DFT results

| compound | symmetry | system | functional | remark | result |
|---|---|---|---|---|---|
| monoclinic Cu2MgSiTe3S | Cm | P dopant on a Si site (P_{Si}) | r2SCAN+rVV10 with HSE06 band edges | - | 300 K emission peak width (FWHM) for capture of a CBM electron by the +1 charge state 0.24 eV |
| orthorhombic Tl3Ni2F7 | Cmmm | - | r2SCAN+U+rVV10 | - | V/N 14.9 Å³ per atom |
| monoclinic Ga7BN8 | Cm | - | r2SCAN | - | NN B–N separation 1.64 angstrom; NN Ga–N separation 1.89 angstrom |
| half-Heusler ScNiBi | F-43m | Ni vacancy defect (Vac_{Ni}), defect formation energy minimized over growth conditions | r2SCAN with HSE06 band edges | - | formation energy with the Fermi level at midgap 0.37 eV |
| theta-TaN | P-6m2 | dilute Si solute | r2SCAN | it replaces Ta; with a chemical potential of -1.59 eV for the replaced atom | dissolution energy from the elemental solute 2.87 eV |
| PtSi3P2 | P1 | P vacancy, site 1a at 0.94 0.56 0.6, in the growth that favours it most | r2SCAN with HSE06 band edges | - | formation energy with the Fermi level at midgap 2.55 eV |
| orthorhombic gadolinium monosilicide | Pnma | (100) surface, top layer Gd, then Si | r2SCAN | - | outward relaxation of surface Gd atoms relative to the slab center -0.16 angstrom |
| ferroelectric orthorhombic zirconia | - | As dopant on a Zr site (As_{Zr}) | DD-RSH-CAM | - | (+/-) transition level above the valence band 3.20 eV; (+/-) transition level below the conduction band 3.24 eV |
| stannite Cu2HgSiTe4 | - | (110) surface, top layer Te, then 2 Cu | r2SCAN+rVV10 | - | work function 5.18 eV |
| cubic rhodium | Fm-3m | vacancy-assisted diffusion of substitutional In on Rh sites, fcc | r2SCAN | - | E_mig for 3D diffusion 1.97 eV; highest transition state energy for dopant hopping 0.84 eV; activation energy of diffusion 3.53 eV; E_f^vac 1.81 eV; vacancy–solute binding energy (positive values indicate attraction) 0.25 eV |
| double perovskite Ba2CaTeO6 | - | O vacancy defect (Vac_{O}), defect formation energy minimized over growth conditions | r2SCAN with HSE06 band edges | further charges may be stable | formation energy in the +2 charge state with the Fermi level at the valence band maximum -2.88 eV; formation energy in the +1 charge state with the Fermi level at the valence band maximum -0.75 eV; formation energy in the 0 charge state with the Fermi level at the valence band maximum 1.61 eV |
| monoclinic SrMgB2O5 | P2_1/c | H interstitial (H_{i}), defect formation energy minimized over growth conditions | r2SCAN with HSE06 band edges | - | formation energy in the +1 charge state with the Fermi level at the valence band maximum -1.55 eV; formation energy in the -1 charge state with the Fermi level at the valence band maximum 5.89 eV |
| BaCaCuO3 | C2/m | (11-1) surface, ending in Ba over O, from the bulk band edges | HSE06 | - | valence band maximum below the vacuum level 3.83 eV |
| trigonal dititanium carbide | R-3m | (0001) surface, top layer Ti, then C | r2SCAN | - | surface energy γ 1.97 J/m^2 |
| hexagonal La3ZnGaSe7 | P6_3 | F dopant on a Se site (F_{Se}), Wyckoff position 6c at (0.09, 0.57, 0.73) | HSE06 | - | (+/-) transition level above the valence band 1.64 eV; (+/-) transition level below the conduction band 0.81 eV |
| tetragonal strontium titanate | - | Sr on the Ti site (Sr_{Ti}), defect formation energy minimized over growth conditions | r2SCAN with HSE06 band edges | By its imaginary polar vibration the perfect crystal would distort at 0 K, and these numbers are for the undistorted form | formation energy in the -1 charge state with the Fermi level at the valence band maximum 6.27 eV; formation energy in the -2 charge state with the Fermi level at the valence band maximum 7.00 eV |
| Ba3Zn5In2O11 | F-43m | (100) surface, ending in half a plane of Zn over Ba, from the bulk band edges | r2SCAN | - | valence band maximum below the vacuum level 3.92 eV |
| monoclinic Cu2CdGeTe2S2 | C2 | Sb dopant on a Ge site (Sb_{Ge}) | r2SCAN with HSE06 band edges | - | number of unpaired electrons in the +1 charge state 0.00; number of unpaired electrons in the 0 charge state 1; number of unpaired electrons in the -1 charge state 0.00 |
| Mg2PN3 | Cmc21 | interstitial Li, in the growth that favours it most | r2SCAN with HSE06 band edges | further charges may be stable | formation energy in the +1 charge state with the Fermi level at the valence band maximum -0.54 eV; formation energy in the -1 charge state with the Fermi level at the valence band maximum 8.82 eV |
| triclinic LiSrP3O9 | P-1 | (001) surface, top layer O, then P, O, O and 2 O | r2SCAN | - | outward relaxation of surface O atoms relative to the slab center -0.14 angstrom |
| tetragonal CsNa8B21O36 | I-4 | Mg dopant on a Na site (Mg_{Na}), Wyckoff site 8g, x = 0.1, y = 0.39, z = 0.95, growth conditions minimizing the defect's E_form | r2SCAN with HSE06 band edges | further charges may be stable | formation energy in the +1 charge state with the Fermi level at the valence band maximum -3.08 eV; formation energy in the 0 charge state with the Fermi level at the valence band maximum 2.00 eV; formation energy in the -1 charge state with the Fermi level at the valence band maximum 9.05 eV |
| rhombohedral CdGaSbS | R3m | (01-18) surface, top layer a half layer of CdS, then GaSb, from the bulk band edges | HSE06 | - | electron affinity χ 4.13 eV |
| tetragonal Mo5Ge3 | I4/mcm | (101) surface, top layer Mo, then Ge | r2SCAN | - | surface energy γ 1.83 J/m^2 |
| monoclinic PZT 80/20 | Cm | H interstitial (H_{i}) | r2SCAN with HSE06 band edges | - | number of unpaired electrons in the +1 charge state 0.00; number of unpaired electrons in the 0 charge state 1; number of unpaired electrons in the -1 charge state 0.00 |